DFT results

Compound, Symmetry, System, Method, Remark, Result
Ga2NP, R3m, "In substituting for Ga (next to 4 N), 1 in 16", vdW-DF-cx, doubtful: it includes the strain energy of another functional's geometry, substitution energy E_sub 0.47 eV
monoclinic ScSbSeTe2, C2/m, -, rVV10, -, directionally averaged hole effective mass (harmonic mean) 0.325 m₀; arithmetic mean of the Voigt and Reuss shear moduli 18.75 GPa; polycrystalline Young's modulus (Hill) 46.90 GPa; Poisson's ratio (Hill) 0.251
BiO2, C2/c, "(110) surface, 10.7 Å film", r²SCAN, -, WF 5.36 eV
ScHfRhCo, F-43m, "(110) surface, 11.2 Å film", HSE, -, WF 4.06 eV
monoclinic PdNb2S6, C2/m, -, r²SCAN, doubtful: it includes the strain energy of another functional's geometry, ΔH_f -0.93 eV atom⁻¹
tetragonal ZrMoN, P4/nmm, "(100) face, film thickness 4.8 Å", SCAN+rVV10, doubtful: it includes the strain energy of another functional's geometry, surface formation energy 3.35 J/m²
Fe2TiO5, C2/c, "Ni substituting for Fe, 1 in 8", r²SCAN+rVV10, doubtful: it includes the strain energy of another functional's geometry, substitution energy E_sub 2.07 eV
orthorhombic Mo2N, Pmmn, "(100) face, film thickness 4.3 Å", GGA-PBEsol, -, surface formation energy 2.93 J/m²
orthorhombic KPdH, Cmcm, "(100) face, film thickness 5.4 Å", r²SCAN+SOC, -, electron affinity 1.68 eV
cubic MgLa2Al, Fm-3m, -, HSE12s, -, DOS within ~0.2 eV of E_F 0.653 states/eV per atom; mean magnitude of the group velocity on the Fermi surface 2.977 10⁵ m/s
monoclinic W4B3, C2/m, "(010) face, film thickness 7.7 Å", r²SCAN, -, ⟨d_NN⟩ 2.046 Å; z_max − z_min of the slab's atomic positions 6.517 Å; minimum atomic pair distance r_min 1.796 Å
In4S2Se3Te, Pm, "sheet, 1 layer", r²SCAN+D3(BJ), doubtful, electron affinity 5.56 eV
cubic MoZn3, Pm-3m, "neutral interstitial carbon atom (C_i), 32-atom host supercell", LDA, -, DOS within ~0.4 eV of E_F 0.399 states/eV per atom
tetragonal SrHfO3, I4/mcm, "V substituting for Sr, 1 in 8", r²SCAN, doubtful: the cell's symmetry or starting geometry may have kept it from a lower structure, average bond length at the dopant site (8 nearest neighbors) 2.679 Å
monoclinic Au3Ag6In2, C2/m, "(001) face, film thickness 10.1 Å", HSE, -, WF 4.16 eV
YPdGe2, Cmcm, -, mBEEF, -, computed band-gap energy 0.00 eV
hexagonal Co12CuPd3, P-6m2, -, EAM (force field), -, arithmetic mean of the Voigt and Reuss shear moduli 55.46 GPa; polycrystalline Young's modulus (Hill) 150.1 GPa; C11 245.7 GPa; C12 149.2 GPa; C13 114.0 GPa; C33 288.0 GPa
monoclinic Ta4MoS3Se7, Cm, "phosphorus dopant on a sulfur site (P_S) (site 3 of 3), 1 in every 9 substituted", r²SCAN+D3(BJ), -, DOS within ~0.4 eV of E_F 0.516 states/eV per atom
monoclinic NaAlSe2, C2/c, "(010) face, film thickness 4.4 Å", HSE, -, surface formation energy 0.11 J/m²
tetragonal TiRh2Al, I4/mmm, "(100) face, film thickness 6.2 Å", r²SCAN+rVV10, -, WF 4.56 eV
Ba2CaAg2S4, C2/m, -, HSE, -, computed widest DOS gap near the Fermi level E_F 2.510 eV; computed highest occupied to lowest unoccupied eigenvalue gap 2.510 eV
Mg2YIn3, Cmmm, "(100) surface, 4.5 Å film", MS0, doubtful, DOS within ~0.2 eV of E_F 0.754 states/eV per atom
orthorhombic YSc2RhAl3Si2, Amm2, "neutral vacant scandium site (Va_Sc), 36-atom host supercell, chemical potentials taken from the elemental phases", HSE, doubtful: it includes the strain energy of another functional's geometry, formation energy E_f 3.34 eV
La5YIn6, C2/m, "neutral La vacancy (site 1 of 3), 24-atom cell", HSE12s, -, DOS within ~0.4 eV of E_F 0.632 states/eV per atom
hexagonal Ti6AlAs2, P-62m, -, r²SCAN+D3(BJ)-ATM+SOC, -, DOS within ~0.4 eV of E_F 0.527 states/eV per atom
sylvanite (AuAgTe4), -, "neutral vacant silver site (Va_Ag), 24-atom host supercell, chemical potentials taken from the elemental phases", optB88-vdW, doubtful: it includes the strain energy of another functional's geometry, formation energy E_f 0.31 eV
orthorhombic Sn5Ge2Si3, Imm2, "neutral vacant germanium site (Va_Ge) (site 2 of 2), 30-atom host supercell, chemical potentials taken from the elemental phases", r²SCAN+D3(BJ)-ATM, doubtful: it includes the strain energy of another functional's geometry, formation energy E_f 2.05 eV
Pd6ZnSi, I4/mmm, "(100) surface, 8.1 Å film", HSE, -, DOS within ~0.2 eV of E_F 0.375 states/eV per atom
Y3Bi2S, P-3m1, "P substituting for Bi, 1 in 8", GGA-PBEsol, -, DOS within ~0.4 eV of E_F 0.332 states/eV per atom
MnAs2F12, -, "neutral vacant fluorine site (Va_F) (site 5 of 6) in a sheet, 45-atom host supercell", r²SCAN, doubtful, electron affinity 7.68 eV
hexagonal W2TiMoTe8, P-6m2, -, rVV10, -, DOS within ~0.4 eV of E_F 0.314 states/eV per atom
TiCrAl6, P4/mmm, -, HSE, -, DOS within ~0.4 eV of E_F 0.274 states/eV per atom; spin polarisation of the electronic states near the Fermi level -29.35 %; largest local spin magnetic moment μ_spin 3.172 Bohr magnetons